Calculated properties

Crystal	Space group	Case	Functional	Optical dielectric constant ε∞ with the gap opened to match HSE06	Static permittivity εs (HSE06-corrected band gap)
rh-indium sesquioxide	-	carriers: electrons	PBEsol, with the gap widened to HSE06's	4.3	12.2
CdAlAsSe	R3m	carriers: holes	PBEsol, with the gap widened to HSE06's	7.3	10.1
barium zinc oxide	P3121	carriers: electrons	PBEsol, with the gap widened to HSE06's	3.7	15.5
BeGeAs2	I-42d	carriers: holes	PBEsol, with the gap widened to HSE06's	11.0	12.1